Q: What does HSE06 on r2SCAN geometries give for a Zn atom (bonded to 3 O; to 4 O without the defect; 3.36 Å from the defect) at interstitial H (charge -1; as a hydroxyl; nearest metals Ga at 2.4 Å, Zn at 2.6 Å, In at 2.8 Å, Zn at 3.3 Å and Zn at 3.4 Å) in low-density non-crystalline InGaZnO4 (mass density 4.75 g/cm³) (remark: such values missed their lab check; a learned potential made the glass; metals trap two of the electrons, and in HSE06 such forms are almost never as stable as charge +1; includes a lasting rearrangement of the glass)?
A: The ⁶⁷Zn quadrupole coupling constant (C_Q) is 48.7 MHz.